crystal	symmetry	system	functional	remark	result	measured
HfV2P	Cmcm	(100) surface, 8.3 Å film	r2SCAN+SOC	doubtful: it includes the strain energy of another functional's geometry	surface energy 2.76 J m⁻²	-
monoclinic HfZr2TiN4	C2/m	-	PET-MAD-S 1.6 (machine-learned potential)	-	bulk modulus 217 GPa	-
hexagonal Hf6PdIn2	P-62m	Vac_In^{0} center, 27 atoms per supercell	r2SCAN meta-GGA	-	average DOS within approximately ±0.4 eV of the Fermi level 0.875 states/eV per atom	-
rhombohedral Ta3V3Rh2	R32	(10-10) surface plane, 10.0-Å-thick slab	DFT (PBEsol)	-	average DOS within approximately ±0.2 eV of the Fermi level 1.165 states/eV per atom	-
SiTe	Cmc21	S substituting for Te, 8.33% S	r2SCAN+D3(BJ)	-	calculated widest gap in the density of states around E_F 0.728 eV; calculated HOMO-LUMO energy gap ΔE_HL 0.728 eV	undoped SiTe (amorphous): optical gap = 1.24 eV (mobility edge to mobility edge transition, pump-probe reflectivity)
2H-barium nickelate	P6_3/mmc	-	HISS	-	calculated widest gap in the density of states around E_F 3.806 eV; calculated HOMO-LUMO energy gap ΔE_HL 3.806 eV	-
orthorhombic HfNb2Sb	Cmcm	(001) surface plane, 5.3-Å-thick slab	r2SCAN meta-GGA	-	average nearest-neighbour interatomic distance 2.781 Å; z_max − z_min of the slab's atomic positions 4.303 Å; shortest nearest-neighbor distance 2.710 Å	-
rhombohedral Ir4Sb4Te3S	R3	-	DFT (PBEsol)	doubtful	m_e* 0.40 m_e	-
rhombohedral La8SnBi4Te3	R-3m	In_Bi center (site 1 of 2), 1/8 substitution	r2SCAN+SOC	-	average DOS within approximately ±0.4 eV of the Fermi level 0.373 states/eV per atom	-
tetragonal RuIrO4	I4_1md	-	r2SCAN meta-GGA	-	volume per atom 10.5 Å3/atom	-
monoclinic MnPtS4	P2/m	-	DFT-LDA	-	total magnetic moment per atom 0.49 μB/atom	-
monoclinic Cu2InAlS2Se2	C2	(100) surface plane, 5.5-Å-thick slab	MACE-MPA-0 (machine-learned potential)	-	surface energy 0.67 J m⁻²	-
trigonal ScAgSe2	P-3m1	(10-10) surface plane, 10.0-Å-thick slab	LAK	doubtful: it includes the strain energy of another functional's geometry	surface energy 0.55 J m⁻²	-
orthorhombic AgGa2AsS2	F222	-	WC	doubtful: the gap is so narrow that the bands may be crossed or inverted	calculated bandgap 0.10 eV	-
tetragonal CaCuAs	I4_1md	(110) surface plane, 5.8-Å-thick slab	r2SCAN+D3(BJ)-ATM+SOC	-	ionisation energy 3.98 eV	-
tetragonal TiV2N	P4/nmm	Hf_Ti center, 1/8 substitution	DFT (PBEsol)	-	average DOS within approximately ±0.4 eV of the Fermi level 0.798 states/eV per atom	-
orthorhombic Cs4Au2AsBi	Amm2	Vac_As^{0} center, 32 atoms per supercell	r2SCAN0	doubtful	calculated widest gap in the density of states around E_F 0.956 eV; net spin magnetization integrated over the cell 1 Bohr magnetons	-
cubic NiAu7	Fm-3m	Vac_Ni^{0} center, 32-site supercell, μ_Ni at the Ni-rich limit	HSE06 hybrid DFT	doubtful: it includes the strain energy of another functional's geometry	defect formation energy 0.00 eV	-
monoclinic V5Pd	C2/m	(110) surface plane, 11.4-Å-thick slab	HISS	-	average DOS within approximately ±0.2 eV of the Fermi level 0.581 states/eV per atom	-
orthorhombic Co4Ni3	Immm	(110) surface plane, 6.0-Å-thick slab	EAM (force field)	-	surface energy 2.82 J m⁻²	-
Sc6In2N	Fm-3m	(111) surface, 5.1 Å film	DFT (PBEsol)	-	average DOS within approximately ±0.2 eV of the Fermi level 1.409 states/eV per atom	-
YbVO4	I41/amd	(100) surface, 3.5 Å film	HSE06 hybrid DFT	doubtful: this k-mesh is coarse for a metal	CBM depth below vacuum 3.95 eV	-
rhombohedral KNaHg2Br6	R-3	(11-20) surface plane, 10.7-Å-thick slab	r2SCAN+SOC	doubtful: it includes the strain energy of another functional's geometry	surface energy 0.08 J m⁻²	-
orthorhombic Cr3Rh5	Amm2	-	DFT (PBEsol)	doubtful	total magnetic moment per atom 0.01 μB/atom	-
orthorhombic Ti2NbVO8	Imm2	(100) surface plane, 9.8-Å-thick slab	r2SCAN meta-GGA	-	surface energy 1.00 J m⁻²	-
orthorhombic lanthanum monogermanide	Cmcm	(100) surface plane, 4.5-Å-thick slab	HSE06 hybrid DFT	doubtful: it includes the strain energy of another functional's geometry	surface energy 1.21 J m⁻²	-
tetragonal sodium zinc antimonide	P4/nmm	Zn_Na^{0} center, referenced to the elemental phases, 24 atoms per supercell, biaxial ε_∥ = -1.5% in (001)	TPSS	doubtful: it includes the strain energy of another functional's geometry	defect formation energy 1.77 eV	-
Pd4P	I41/a	(110) surface, 3.6 Å film	HSE06 hybrid DFT	-	work function φ 4.79 eV	-
monoclinic Y2Sc3InN6	P2/m	As_N center (next to 4 Sc and 2 Y), 1/12 substitution	SevenNet-l3i5 (machine-learned potential)	-	substitutional energy 2.86 eV	-
monoclinic AlGa2Si3P3	Cm	-	r2SCAN+D4	-	calculated bandgap 1.29 eV	-
monoclinic In4AlP4Sb	Cm	(11-20) surface plane, 8.4-Å-thick slab	sX-LDA	-	calculated bandgap 1.40 eV	-
cubic CrAg3Se4	P-43m	Cd_Ag center, x_Cd = 8.33%	r2SCAN+rVV10	-	average DOS within approximately ±0.4 eV of the Fermi level 0.489 states/eV per atom; spin polarisation near the Fermi level 36.06 %; net spin magnetization integrated over the cell 5.747 Bohr magnetons; max. atomic spin moment m_s 2.249 Bohr magnetons	-